A neutral lanthanum antisite on the rhodium site (La_{Rh}) in Zn₃Rh₂La in P6/mmm, hexagonal (36-atom supercell) was studied in BEEF-vdW, where its DOS near E_F (about ±0.4 eV) equals 0.554 states/eV per atom. Within TM, the (010) surface of PtPd5 in C2/m (4.1 Å film) is found to have an E_vac − E_F of 4.71 eV. A substitutional manganese impurity at the copper site (Mn_{Cu}) in Zn₂Cu₂La in I4/mmm, tetragonal (on 1 of 10 sublattice sites) was studied in HSE, where its DOS near E_F (about ±0.4 eV) equals 0.560 states/eV per atom, its spin polarization around the Fermi energy equals -5.45 %, its total spin magnetic moment of the cell equals 3.871 μB and its maximum site-projected spin moment equals 4.389 μB. Within HSE, VLiRb₂S₄(010) surface in Fddd, orthorhombic (9.8-Å-thick slab) is found to have a VBM depth below vacuum of 5.62 eV. Ga₂Ag₂S₃O in C2, monoclinic was studied in SevenNet-l3i5 (machine-learned potential), where its mean atomic volume equals 19.9 A^3/atom. Within r²SCAN, Pd₉Fe₂Mg in P4/mmm, tetragonal is found to have a DOS near E_F (about ±0.4 eV) of 0.693 states/eV per atom, a spin polarization around the Fermi energy of -27.95 % and a maximum site-projected spin moment of 3.542 μB. Hg₂Cd₃STe₄(11-20) surface in R3m, rhombohedral (9.0-Å-thick slab) was studied in HSE, where its E_vac − E_CBM equals 3.90 eV. Within rVV10, a neutral platinum antisite on the sulfur site (Pt_{S}) (site 5 of 8) in Nb₂TiPtS₈ in P3m1, trigonal (relative to the pure elements, supercell of 36 atoms) is found to have an E_form of 2.14 eV. Zn₄MgSe₄Te(010) surface in Cm, monoclinic (4.1-Å-thick slab) was studied in HSE, where its E_vac − E_CBM equals 2.94 eV. SnRhY₂(010) surface in P2₁/m, monoclinic (5.8-Å-thick slab) was studied in r²SCAN, where its mean nearest-neighbour distance equals 2.725 Å, its slab thickness between the outermost nuclei equals 3.754 Å and its shortest interatomic distance equals 2.679 Å. Within MACE-MPA-0 (machine-learned potential), the (10-10) surface of CuAuO2 in P63/mmc (10.3 Å film) is found to have a surface energy per unit area of 0.29 J/m^2. Within vdW-DF-cx, AgCoY₄(100) surface in C2/c, monoclinic (12.2-Å-thick slab) (remark: doubtful: it includes the strain energy of another functional's geometry) is found to have a surface energy per unit area of 1.31 J/m^2. Within HSE, AlCu₂Sc₃(101) surface in P4/mmm, tetragonal (12.3-Å-thick slab) is found to have an E_vac − E_F of 3.56 eV. InIr₂Mg(110) surface in Fm-3m, cubic (6.7-Å-thick slab) was studied in optB88-vdW, where its calculated band gap equals 0.00 eV. Within r²SCAN, Sn₃AlIr₂Cd₂ in Cm, monoclinic is found to have a formation energy from the elements of -0.25 eV/atom. Within optB86b-vdW, the (010) surface of InSb3Se6 in P21/m (8.2 Å film) (remark: doubtful: it includes the strain energy of another functional's geometry) is found to have a surface energy per unit area of 0.41 J/m^2.